Calculated properties

Formula & Space group & Method & Result & experiment \\
\hline
InNi$_{2}$MnN & #123 & r²SCAN & calculated band gap 0.00 eV & - \\
ZnS & P3m1 & r2SCAN + SOC & valence spin splitting 0.00 meV; conduction spin splitting 0.00 meV & - \\
Zr$_{2}$NpK$_{2}$S$_{6}$ & #12 & r2SCAN+rVV10 & formation energy -1.86 eV per atom & - \\
Pt$_{2}$EuSi$_{2}$ & #139 & r²SCAN & electrons per atom (filled shells, Si 3p) 2.8; band centre from the Fermi level (filled shells, Si 3p) -4.18 eV & - \\
Mn$_{2}$LaBaO$_{5}$ & #123 & r2SCAN+U & largest spin moment within a sphere 3.68 μB & - \\
CuLaCaTeS$_{2}$ & #63 & r2SCAN+rVV10 & formation energy -1.71 eV per atom & - \\
YSc2IrO8 & Cmmm & r²SCAN & mean Bader basin volume (Y) 12.4 Å³; mean Bader basin volume (Sc) 8.6 Å³; mean Bader basin volume (Ir) 10.1 Å³; mean Bader basin volume (O) 13.8 Å³ & - \\
Zn$_{6}$PtNiSr$_{2}$ & #225 & r²SCAN & unscreened plasma energy of free electrons 3.68 eV; lowest plasmon 12.22 eV; sunlight absorbed by an opaque piece 54 %; daylight through a 10 nm film 35 %; mean interband ε2 from 800 to 2500 nm 10 & - \\
VKTeO$_{6}$ & #163 & r²SCAN & hole mass (in the ab plane) 6.2 m_e; hole mass (along c) 14 m_e & - \\
NiPt6Ag & P4/mmm & r²SCAN & states at the Fermi level per eV per atom of its element (Ni 3d) 1.17; states at the Fermi level per eV per atom of its element (Pt 5d) 0.84; states at the Fermi level per eV per atom of its element (Ag 4d) 0.089 & - \\
Ag$_{2}$Se (disilver selenide) & #62 & r²SCAN & energy above hull 9 meV/atom; cohesive energy 2.88 eV/atom; density 8.00 g/cm³ & Ag2Se (P212121): cohesive energy 2.91 eV per atom (heats of formation), density 8 g/cm³ \\
orthorhombic Fr₃RuH₇ & Fmm2 & r²SCAN & mean Bader basin volume (Fr) 40.6 Å³; mean Bader basin volume (Ru) 17.5 Å³; mean Bader basin volume (H) 9.8 Å³ & - \\
Cs2NaTl3Br6 & C2/m & r2SCAN+rVV10 & mean electron effective mass 0.49 electron masses & - \\
Gd$_{2}$BO$_{3}$F$_{3}$ & #14 & r²SCAN & net magnetic moment 0.00 μB per atom & - \\
Pd$_{2}$ThSi$_{2}$ & #139 & r²SCAN & electrons per atom (filled shells, Si 3p) 2.8; band centre from the Fermi level (filled shells, Si 3p) -3.52 eV & - \\
Ga$_{3}$Ba$_{12}$O$_{4}$ & #204 & r2SCAN+rVV10 & interband ε2 (3 eV) 6.0; interband ε2 (5 eV) 2.7 & - \\
TiZrCaSrO$_{6}$ & #216 & r2SCAN + SOC & r2SCAN gap with the coupling 2.92 eV & - \\
Sn$_{2}$Au$_{8}$Pd & #71 & r²SCAN & colour CIELAB (L*) 85; colour CIELAB (a*) 0.00; colour CIELAB (b*) 6; colour CIELAB (C*) 6 & - \\
MnAgTe$_{4}$ & #12 & r2SCAN+rVV10 & mean Bader basin volume (Ag) 20.5 Å³; mean Bader basin volume (Mn) 12.9 Å³; mean Bader basin volume (Te) 32.6 Å³ & - \\
Y3ZrIr8 & R3m & r²SCAN & colour CIELAB (L*) 85; colour CIELAB (a*) 2; colour CIELAB (b*) -3; colour CIELAB (C*) 3 & - \\
Ca$_{2}$NaBr$_{5}$ & #63 & r2SCAN + SOC & valence spin splitting 0.00 meV; valence spin splitting coefficient α 0.00 eV Å; conduction spin splitting 0.00 meV; conduction spin splitting coefficient α 0.00 eV Å & - \\
LiBaNpSe3 & Cmcm & r2SCAN+rVV10 & magnetisation 0.28 T & - \\
La4Ni3Ir & Pmm2 & r²SCAN & colour CIELAB (L*) 80; colour CIELAB (a*) -1; colour CIELAB (b*) 2; colour CIELAB (C*) 3 & - \\
RuLaBa$_{2}$O$_{6}$ & #12 & r²SCAN & Curie Weiss temperature -185 K & - \\
V (vanadium metal) & #70 & r²SCAN & unscreened plasma energy of free electrons 6.70 eV; least unscreened plasma energy over polarisations 5.59 eV; lowest plasmon 11.84 eV; plasmonic quality −ε1/ε2 at 633 nm 0.12; sunlight absorbed by an opaque piece 35 %; daylight through a 10 nm film 16 % & V (Im-3m): plasma energy 5.29 eV (from infrared Drude fit, optical) \\
Sr$_{4}$N$_{2}$HI & #166 & r²SCAN & volume 23.4 Å³ per atom & - \\
Ga$_{3}$Cr$_{2}$Ti$_{4}$C$_{3}$ & #15 & r²SCAN & states at the Fermi level per eV per atom of its element (Ti 3d) 0.59; states at the Fermi level per eV per atom of its element (Cr 3d) 0.64; states at the Fermi level per eV per atom of its element (Ga 4s) 0.013; states at the Fermi level per eV per atom of its element (Ga 4p) 0.12; states at the Fermi level per eV per atom of its element (C 2p) 0.040 & - \\
Rh$_{4}$La$_{3}$Si$_{4}$ & #217 & r²SCAN & mean Bader basin volume (La) 21.9 Å³; mean Bader basin volume (Rh) 20.6 Å³; mean Bader basin volume (Si) 16.9 Å³ & - \\
Co$_{2}$ZrHf$_{2}$Si$_{3}$ & #63 & r²SCAN & electrons per atom (filled shells, Hf 5d) 3.2; band centre from the Fermi level (filled shells, Hf 5d) -2.66 eV; electrons per atom (filled shells, Zr 4d) 3.2; band centre from the Fermi level (filled shells, Zr 4d) -2.02 eV; electrons per atom (filled shells, Co 3d) 8.0; band centre from the Fermi level (filled shells, Co 3d) -2.10 eV & - \\
RuSnS & #14 & r²SCAN & colour CIELAB (L*) 72; colour CIELAB (a*) -1; colour CIELAB (b*) -3; colour CIELAB (C*) 3 & - \\
Al$_{3}$VNb$_{12}$ & #47 & r²SCAN & mean Bader basin volume (Nb) 18.0 Å³; mean Bader basin volume (V) 14.2 Å³; mean Bader basin volume (Al) 15.8 Å³ & - \\
TbNiSb2 & P4/nmm & r²SCAN & formation energy -0.77 eV per atom & - \\